Calculations on the (110) LiMgPt6 surface in Fm-3m with r²SCAN yield a surface energy per unit area of 1.8 J m-2.